DFT results

We ran RPBE on SiH2/RuAl(110), clean surface (coverage 1.00 per nm², intact) (remark: at best metastable, as a reacted form is lower in r2SCAN+rVV10) and found that its d_min(Si_ads-Ru_surf) is 2.42 Å.
We ran r²SCAN+rVV10 on SiH3(ads) on clean Ru(0001) (coverage 0.99 per nm², intact) (remark: at best metastable, as a reacted form is lower in r2SCAN+rVV10) and found that its d_min(Si_ads-Ru_surf) is 2.41 Å, its d_min(H_ads-Ru_surf) is 1.72 Å and its largest change in Si-H bond length on adsorption is 0.245 Å.